* OsTa3 (Pm-3n, #223), ε = +1.5% along [110], all other strain components zero: HSE density of electronic states g(E) within roughly 0.2 eV on either side of the Fermi level 0.455 states/eV per atom